DFT (r2SCAN) run on amorphous InGaZnO4 (cooled at 3 K/ps), 14 non-hydroxyl O atoms (those within 4 Å of the defect) at interstitial H (charge +1; as a hydroxyl; nearest metals Ga at 2.3 Å, Ga at 2.4 Å, In at 2.6 Å, Ga at 3.0 Å and Ga at 3.0 Å) (remark: not checked against measurements; a learned potential made the glass; without the cell's charged background, about 0.2 eV higher per unit of positive charge) finished: mean initial-state chemical shift in O 1s binding energy with respect to the same sites in the defect-free host = 0.13 eV